MnGeN2 (manganese germanium nitride) [I-42d, #122]
functional: HSE06
calculated direct gap Eg^dir: 3.15 eV

Se5S [C2, #5]
functional: HSE06
calculated direct gap Eg^dir: 1.98 eV

MgMoN2 [P63/mmc]
functional: HSE06
calculated direct gap Eg^dir: 2.44 eV
mass per unit volume: 6.48 g/cm³
energy above the convex hull of competing phases: -234 meV atom⁻¹

Bi2SnS4 [Pnma]
functional: r2SCAN
calculated direct gap Eg^dir: 1.14 eV